Simulation summary

crystal  symmetry  system  method  remark  E_em for hole capture at q = 0 (vertical, if radiative) [eV]  optical ionization energy (vertical) for hole detrapping from charge +1 [eV]
monoclinic HfO2  P21/c  Hf-site vacancy, N↑ − N↓ equivalent to 1 μB at q = +1 and 0 μB at q = 0  DD-r2SCAN  the same atoms are lower as another defect; the host also self-traps holes; such values missed their lab check  0.06  2.76